First-principles data

At the r²SCAN level, a Si dangling bond (backed by two O and one Si) with Sb in place of the Si near the interface of SiO2 on Si(110) (1.4 Å into the amorphous SiO2 from interface 1) (remark: one site in one model; not checked against measurements) shows a passivation reaction energy (negative if exothermic) exchanging atoms with rhombohedral Sb and Si (Fermi level at mid-gap of Si) of 1.13 eV.